Calculated properties

We ran r²SCAN+rVV10 on HfF4 adsorbed on TiN(111) terminated by a NH monolayer that continues the N sublattice (molecular adsorption, coverage 1.08 nm⁻²) (remark: an idealized termination) and found that its deformation energy of the surface is 0.77 eV, its deformation energy of the adsorbate is 2.88 eV, its interaction energy of the deformed adsorbate and surface is -5.11 eV, its nonlocal dispersion term of the adsorption energy is -0.44 eV, its zero-point energy change on adsorption is 0.02 eV and its highest harmonic wavenumber of the adsorbate is 622 cm-1.